Calculated properties

When a surface Co atom (bonded to 9 Co, and to O and C of the adsorbate; level with the adsorbate-free surface's top heavy atom; one of 2 alike) beside the adsorbed product of the step Mo(CO)6 → Mo(CO)5* + CO* on Co(0001) (clean surface) (surface concentration Γ = 1.19 nm⁻²) is calculated with PBEsol ΔSCF on r²SCAN+rVV10 geometries (remark: its lab check passed, but had no case like this; its calibration, in a metal, may not carry over; the product may have lower forms; about the mean of a spin-split line), the Co 2p3/2 binding energy (referenced to the Fermi level, calibrated to one measured line) is 778.26 eV.